Calculated properties

SrRh12Si6 (space group R-3m) / r2SCAN meta-GGA / colour CIELAB (L*): 76 / colour CIELAB (a*): 0.00 / colour CIELAB (b*): 3 / colour CIELAB (C*): 3